DFT results

## Sc3Co8Sn (R3m, no. 160), (0001) surface plane
r2SCAN meta-GGA results
surface energy: 1.7 J/m2

## NbGaGe (Fdd2, no. 43), (010) surface plane
r2SCAN meta-GGA results
work function: 3.8 eV